crystal; symmetry; system; method; room-temperature linewidth of the acceptor emission band [eV]; Huang-Rhys factor of the defect
LiZn2AlTe4; No. 62; Sb on the Te site (SbTe); r2SCAN+rVV10; 0.44; 43.1
CuZn2AlS4; No. 62; P on the S site (PS); r2SCAN+rVV10; 0.24; 4.8